SiGe (F-43m) with Mn on 1.56% of the Si sites (3.7×10²⁰ cm⁻³), ordered alloy, periodic array of neutral dopants, at the undoped r2SCAN lattice, no spin-orbit coupling / r²SCAN (remark: not checked against measurements; its carriers are neither clearly free nor bound; the valence band edge is ill-defined) / mean energy of the minority-spin Mn d level in the conduction band (above the valence band edge): 1.56 eV / bottom of the minority-spin Mn d level in the conduction band (above the valence band edge): 1.05 eV / top of the minority-spin Mn d level in the conduction band (above the valence band edge): 1.94 eV / filling of the minority-spin Mn d level in the conduction band: 0.0 % / share on Mn of the minority-spin Mn d level in the conduction band: 42 %
manganese-doped SiGe (F-43m) with a dopant concentration of 3.7×10²⁰ atoms/cm³ (1.56% of the germanium replaced), ordered alloy, periodic array of neutral dopants, at the undoped r2SCAN lattice, no spin-orbit coupling / LAK on r2SCAN geometries (remark: not checked against measurements; its carriers are neither clearly free nor bound; the valence band edge is ill-defined) / mean energy of the minority-spin Mn d level in the conduction band (above the valence band edge): 1.61 eV / bottom of the minority-spin Mn d level in the conduction band (above the valence band edge): 1.07 eV / top of the minority-spin Mn d level in the conduction band (above the valence band edge): 1.92 eV / filling of the minority-spin Mn d level in the conduction band: 0.0 % / share on Mn of the minority-spin Mn d level in the conduction band: 46 %